Computed values

At the r²SCAN molecular dynamics level, the recoil ejection of SiH from the surface of Si(110) with one chemisorbed hydrogen atom on every atop site (kick 50° from the outward normal at a random open azimuth to the group SiH as a whole, which has 3 Si-Si bonds to the surface and whose Si lies 1.22 Å below the highest atom, 1.25 nm² cell at 0 K, one trajectory after a recoil of 12.64 eV) shows a magnetization integrated over the atomic spheres of the SiH at 8.91 fs of 0.00 Bohr magnetons, a magnetization integrated over the atomic spheres of the SiH at 18.6 fs of 0.00 Bohr magnetons, a magnetization integrated over the atomic spheres of the SiH at 28.6 fs of 0.02 Bohr magnetons, a magnetization integrated over the atomic spheres of the SiH at 40.76 fs of 0.00 Bohr magnetons, a magnetization integrated over the atomic spheres of the SiH at 54.9 fs of 0.00 Bohr magnetons and a magnetization integrated over the atomic spheres of the SiH at 70.25 fs of 0.20 Bohr magnetons.